Computed values

compound & system & theory & remark & core-level N 1s binding energy (from the vacuum level of the adsorbate-free surface, calibrated to one measured line) [eV] & core-level N 1s binding-energy shift (relative to the substrate's own line) [eV] \\
\hline
bare GaN (10$\bar{1}$0) substrate & surface N atom (bonded to 3 Ga, and to C of the adsorbate; level with the adsorbate-free surface's top heavy atom) beside intact adsorbed acetylacetone (enol), at a coverage of 1.01/nm² & PBEsol ΔSCF on r2SCAN+rVV10 geometries & its lab check passed, but had no case like this; at best metastable, as a reacted form is lower & 402.47 & 0.39 \\